Computed values

crystal & space group & system & measured & theory & result \\
\hline
Na$_9$CoGe$_6$O$_{18}$ & R3, #146 & - & - & a learned potential, harmonic, on a structure that the potential relaxed and DFT didn't & wavenumber of the lowest-lying q = 0 optical phonon computed with an ML potential (negative for an unstable mode) 46 cm^-1; highest Γ-point phonon frequency without LO-TO splitting (machine-learning potential) 918 cm^-1; lowest cell-doubling zone-boundary phonon frequency (MLIP, imaginary modes shown as negative) -108 cm^-1; most negative phonon frequency (MLIP, 0 if no imaginary modes) -108 cm^-1; maximum phonon frequency (machine-learning potential) 943 cm^-1 \\
Ba$_3$PbRuO$_6$ & R$\bar{3}$c, #167 & - & - & hybrid DFT (HSE06) & theoretical bandgap energy 1.7 eV \\
TaIrAl & Cmcm, #63 & (100) face & - & DFT (r2SCAN) & surface energy 2.3 J m⁻² \\
Mg$_2$AlTaN$_4$ & Pmn2$_1$, #31 & - & - & hybrid DFT (HSE06) & theoretical smallest direct gap 4.85 eV; theoretical E$_g$ (with SOC) 4.59 eV \\
CaNiCo$_2$O$_6$ & P$\bar{3}$1m, #162 & - & - & r2SCAN+rVV10 & enthalpy of formation -1.7 eV per atom \\
hexagonal NiSe & P63/mmc & - & NiSe (phase not stated): formation enthalpy = -14.1 kcal/mol (298 K) & DFT (r2SCAN) & enthalpy of formation -0.3 eV per atom \\
Ba3TeO6 & P21/c & - & - & DFT (r2SCAN) & enthalpy of formation -2.5 eV per atom \\
K2WMo2ReO12 & R-3m & - & - & DFT (r2SCAN) & crystallographic density D$_x$ 6.07 g cm⁻³; decomposition energy (negative if stable) 28 meV atom⁻¹; cohesive energy 5.60 eV per atom; density of states at the Fermi level 0.13 per eV per atom \\
LaSmTa$_2$O$_8$ & P2, #3 & - & - & DFT (r2SCAN) & enthalpy of formation -3.5 eV per atom \\
SnGe2O6 & P42/mnm & - & - & DFT (r2SCAN) & shear modulus 126 GPa; modulus of elasticity in tension 320 GPa \\
Fe$_5$AlB$_2$ & I4/mcm, #140 & - & - & DFT (r2SCAN) & compression modulus 173 GPa \\
Pd2Be3Si & P63/mmc & - & - & DFT (r2SCAN) & shear modulus 72 GPa; modulus of elasticity in tension 190 GPa \\